Simulation summary

## Nb5WMn4 (space group P4/mmm)
SevenNet-0 (machine-learned potential) results
lowest zone-centre optic mode frequency (negative when imaginary): 30.69 1/cm

## MnRuCoSn (space group F-43m, cubic)
PBEsol results
lowest zone-centre optic mode frequency (negative when imaginary): 190.0 1/cm

## TiNi2Al5 (space group I4/mmm, tetragonal)
PBEsol results
lowest zone-centre optic mode frequency (negative when imaginary): 174.6 1/cm

## Sn3PtS8 (space group R-3m)
MACE-MPA-0+D3(BJ) (machine-learned potential) results
lowest zone-centre optic mode frequency (negative when imaginary): 60.71 1/cm

## RhNi3Se8 (space group P-3m1, trigonal)
rVV10 results
lowest zone-centre optic mode frequency (negative when imaginary): 98.00 1/cm

## MgFeF4 (space group C2/c, monoclinic)
PBEsol results
lowest zone-centre optic mode frequency (negative when imaginary): 117.4 1/cm

## Sc6RuP2 (space group P-62m)
PBEsol results
lowest zone-centre optic mode frequency (negative when imaginary): 63.78 1/cm

## LaPTe (space group Pnma, orthorhombic)
PBEsol results
lowest zone-centre optic mode frequency (negative when imaginary): 42.40 1/cm